Calculations on AlNiRuTa [F-43m, No. 216] with HSE06 yield a computed band-gap energy of 0.00 eV. Calculations on AlGa7N5As3 [P3m1, No. 156] (-1.5% biaxial strain in the (0001) plane) with HSE06 yield a computed band-gap energy of 0.00 eV. Calculations on Na3WO3F3 [R3] (+2.4% uniaxial strain along [0001]) with r2SCAN yield a computed band-gap energy of 5.04 eV. With HSE06, we obtain for Sn4SrSe5 [Immm, No. 71] a computed band-gap energy of 0.49 eV. With HSE06, we obtain for Ga4C3 [R-3m, No. 166] a computed band-gap energy of 1.10 eV. With r2SCAN+D3(BJ)-ATM, we obtain for CsBrF2 [Pnnm, No. 58] a computed band-gap energy of 3.94 eV. Calculations on Nb2TaSe6H3 [Cm, No. 8] with DSH yield a computed band-gap energy of 2.13 eV. With HSEsol, we obtain for Zn2YCaGe2 [P-3m1, No. 164] a computed band-gap energy of 0.00 eV. Calculations on Al2GaP3 [P3m1, No. 156] (-1.2% biaxial strain in the (0001) plane) with HSE06 yield a computed band-gap energy of 2.15 eV. With WC, we obtain for SrPb2S3 [P-3m1, No. 164] (on the lattice of Ba2SrS3) a computed band-gap energy of 1.26 eV. With PBEsol, we obtain for VNbY2O8 [I-4, No. 82] a computed band-gap energy of 2.86 eV. With HSE06, we obtain for Al3Ga2P3Sb2 [R3m, No. 160] a computed band-gap energy of 0.50 eV.